Computed values

Crystal; Space group; Theory; Wave-like tunneling fraction of the lattice thermal conductivity at room temperature from the Boltzmann transport equation with r2SCAN [%]; κL,max/κL,min at room temperature (r2SCAN, BTE); Lowest directional κL at room temperature (r2SCAN, phonon BTE) [W/m·K]; r2SCAN Boltzmann-equation mean phonon linewidth relative to frequency at room temperature [%]; Average κL at room temperature (BTE, r2SCAN) [W/m·K]
Ag2Ga2SeS3; C2; Boltzmann equation in r2SCAN; 14.94; 1.19; 0.72; 4.00; 0.79